Simulation summary

| Compound | Space group | Theory | Remark | Alloy formation enthalpy from the C2/m parent compounds SnPtTe₄ and SnPtS₄ [meV per atom] |
|---|---|---|---|---|
| SnPtTe₃S | P1, #1 | DFT (LDA) | doubtful: it includes the strain energy of another functional's geometry | 32.07 |
| SnPtTe₂S₂ | P1̄, #2 | OFR2 | doubtful: it includes the strain energy of another functional's geometry | 44.55 |